DFT results

formula	system	method	remark	binding energy relative to the free atom (positive = bound) [eV]
single Mn atom adsorbed on bare Si(100) in the p(2×2) asymmetric-dimer reconstruction	without surface reaction	r2SCAN+rVV10	this method missed its lab check; the intact adatom is only metastable	3.01